Simulation summary

optB88-vdW predicts that the (1 1 0) surface plane of Sc₂IrCo (space group Fm3̄m, No. 225) (film thickness 11.1 Å) (remark: doubtful) has a work function of 3.57 eV.
r2SCAN predicts that the (1 0 0) surface plane of ScRhAu₂ (space group I4̄m2, No. 119) (film thickness 6.1 Å) has a work function of 4.19 eV.
HSE06 gives the (1 0 0) surface plane of HfPd₂Cu (space group Pmmn, No. 59) (film thickness 9.1 Å) a work function of 4.37 eV.
PBEsol predicts that the (1 0 1) surface plane of Sr₂Cu (space group I4/mcm, No. 140) (film thickness 7.7 Å) has a work function of 2.55 eV.
PBEsol predicts that the (112̄0) surface plane of Fe (space group P6/mmm, No. 191) (film thickness 5.7 Å) (remark: doubtful) has a work function of 4.97 eV. In the lab, Fe (Im-3m) shows a work function of 4.5 eV (approximate value).
PBEsol gives the (1 0 0) surface plane of Nb₈Ni (space group I4/mmm, No. 139) (film thickness 9.6 Å) a work function of 3.78 eV.
PBEsol predicts that the (1 0 0) surface plane of In₂AlSb₃ (space group Pmmn, No. 59) (film thickness 10.0 Å) has a work function of 4.25 eV.
PBEsol predicts that the (1 0 0) surface plane of Cs₂RbNbOF₅ (space group I4mm, No. 107) (film thickness 9.9 Å) has a work function of 2.06 eV.
r²SCAN+SOC predicts that the (0001) surface plane of Mg₄IrCu₂ (space group R3̄m, No. 166) (film thickness 21.1 Å) has a work function of 3.34 eV.
vdW-DF-C09 predicts that the (0 1 0) surface plane of BaMg₅Pt₂ (space group Immm, No. 71) (film thickness 4.1 Å) has a work function of 2.54 eV.
PBEsol predicts that the (0 0 1) surface plane of BaMg₂Au (space group Cmcm, No. 63) (film thickness 4.2 Å) has a work function of 3.03 eV.
r2SCAN gives the (10-10) surface of YPdZn (space group P-62m) (6.2 Å film) a work function of 3.21 eV.
r2SCAN gives the (1 1 1) surface plane of RhIn₂ (space group Fm3̄m, No. 225) (film thickness 7.2 Å) a work function of 4.23 eV.
GAM predicts that the (100) surface of ZrNbGa (space group P4/nmm) (5.7 Å film) has a work function of 3.46 eV.
SOGGA gives the (0 1 0) surface plane of TiVO₄ (space group Imm2, No. 44) (film thickness 7.5 Å) a work function of 4.50 eV.
PBEsol predicts that the (1 1 0) surface plane of Hf₂RhZn (space group P4/mmm, No. 123) (film thickness 4.6 Å) has a work function of 4.27 eV.
PBEsol predicts that the (001) surface of Pt6Cu5Sb (space group Immm) (5.9 Å film) has a work function of 5.26 eV.
r2SCAN gives the (0 0 1) surface plane of Cu₂In (space group Cmcm, No. 63) (film thickness 6.4 Å) a work function of 4.43 eV.
HSE06 predicts that the (1 0 0) surface plane of Sc₂Pt₅Zn (space group Pbam, No. 55) (film thickness 11.1 Å) has a work function of 3.98 eV.
HISS predicts that the (101̄0) surface plane of MgNi₄Ga₃ (space group R3̄m, No. 166) (film thickness 5.9 Å) has a work function of 4.07 eV.
r²SCAN+SOC gives the (1 1 0) surface plane of Ge₂SbTe₄ (space group C2/m, No. 12) (film thickness 11.6 Å) a work function of 4.61 eV.
HSE12s gives a (100)-oriented film of MgY₄In₃ (roughly 10 Å in thickness, a {110} face of the cubic parent, outermost indium substituted with lead) a work function of 3.70 eV.
PBEsol predicts that a (110)-oriented film of WMoPt₄ (ca. 8 Å thick, outermost molybdenum exchanged for vanadium) has a work function of 5.09 eV.
r2SCAN gives the (112̄0) surface plane of Ta₂Mo (space group P3̄m1, No. 164) (film thickness 9.1 Å) a work function of 4.70 eV.
HSE06 predicts that the (010) surface of YTaN2 (space group Pnma) (8.0 Å film) has a work function of 3.46 eV.
PBEsol gives a free-standing 2D crystal of Ta₂Te₃ a work function of 4.63 eV.
PBEsol predicts that the (101̄0) surface plane of Rh₇Pt₂ (space group P3̄1m, No. 162) (film thickness 8.1 Å) has a work function of 4.95 eV.
optB86b-vdW predicts that the (1 1 0) surface plane of NbPdGa (space group I4mm, No. 107) (film thickness 12.3 Å) has a work function of 4.43 eV.
WC predicts that the (0 0 1) surface plane of PdAgF₄ (space group P2₁/c, No. 14) (film thickness 8.4 Å) (remark: doubtful) has a work function of 6.72 eV.
TM predicts that the (1 1 1) surface plane of pyrite-type RhO₂ (film thickness 8.3 Å) has a work function of 6.45 eV.
r²SCAN+D3(BJ)-ATM gives the (101̄0) surface plane of MgRh₃In₂ (space group P3̄m1, No. 164) (film thickness 11.6 Å) a work function of 4.32 eV.
r²SCAN+SOC predicts that the (1 0 0) surface plane of MoPt₄ (space group I4/m, No. 87) (film thickness 15.5 Å) has a work function of 5.24 eV.